Computed values

r2SCAN+rVV10 predicts that a substrate-free film of 6 cation layers cut parallel to (0001) from a wurtzite-type ZnO crystal (P63mc) (2×2 cell, with 4 × (F⁻ added on the positive face and H⁺ added on the negative face) per 36 Å² cell) (remark: not checked against measurements; the relaxation didn't fully converge; without spin, though a triplet is lower in r2SCAN+rVV10) has a deviation of the cation interplanar spacing d_1,2 from its bulk value (planes indexed from the surface with positive polarization charge) of 9.5 %, a deviation of the cation interplanar spacing d_2,3 from its bulk value (planes indexed from the surface with positive polarization charge) of 2.2 %, a deviation of the cation interplanar spacing d_3,4 from its bulk value (planes indexed from the surface with positive polarization charge) of 0.5 %, a deviation of the cation interplanar spacing d_4,5 from its bulk value (planes indexed from the surface with positive polarization charge) of 0.4 % and a deviation of the cation interplanar spacing d_5,6 from its bulk value (planes indexed from the surface with positive polarization charge) of 0.2 %.